DFT results

## CoGaCrS4 [P3m1]
hybrid DFT (HSE06) results
calculated VBM–CBM gap: 0.40 eV